compound	space group	system	theory	result
TaNb2C3	C2/c	-	PBE	crystal density 9.908 g/cm^3; ⟨dNN⟩ 2.233 angstrom; lattice parameter along the a axis 5.487 angstrom; cell length b 9.508 angstrom; unit cell dimension c 5.489 angstrom; conventional unit cell angle β 109.4 degrees
NbW3S7Se	P3m1	-	PBE+D3(BJ)	calculated VBM–CBM gap 0.00 eV
Ga3P2Sb	I-4m2	-3% biaxial strain in the (110) plane	PBE	strain energy per atom 15.49 meV per atom; avg. in-plane stress (+ = tension) -3.696 GPa
PbSbO3	Pm-3m	-	PBE	formation energy per atom -1.08 eV/atom
K2S2O4ClF	Pm	-	r2SCAN	calculated VBM–CBM gap 2.04 eV
CoRu3Ni2Si3	I-4m2	-	PET-OMat-S (machine-learned potential)	volume 14.0 A^3/atom
BiSbTe3	-	nanosheet, -1.5% biaxial strain in its plane	PBEsol+D3	calculated VBM–CBM gap 0.87 eV
ordered In0.75Ga0.25P0.75Sb0.25	Pm	-	PET-OMAD-S (machine-learned potential)	volume 26.1 A^3/atom